Calculations on bis(ethylcyclopentadienyl)ruthenium adsorbed on a full inhibitor layer of (dimethylamino)trimethylsilane (bound by SiMe3(NMe2) → SiC5H14N* + ½ H2; 1.9 per nm²) on pristine Ir(111) (cell footprint 1.59 nm²) with r2SCAN+rVV10 yield a nearest-neighbor distance from the molecule's C to inhibitor H of 2.46 Å, a vertical position of the precursor's Ru atom relative to the topmost non-hydrogen atom of the unperturbed layer, positive above of 1.0 Å and a net Bader charge of the adsorbed molecule of 0.00 e. With r2SCAN+rVV10, we obtain for Mo(CO)6 adsorbed on a full inhibitor layer of octylphosphonic acid (bound by OctPO3H2 → PC8H18O3* + ½ H2; 5.9 per nm²), less one molecule per cell, on pristine Mo(110) (cell footprint 1.54 nm²) (remark: the reference layer relaxed to a lower form) a nearest-neighbor distance from the molecule's C to inhibitor H of 2.72 Å, a vertical position of the precursor's Mo atom relative to the topmost non-hydrogen atom of the unperturbed layer, positive above of 2.2 Å and a net Bader charge of the adsorbed molecule of -0.10 e.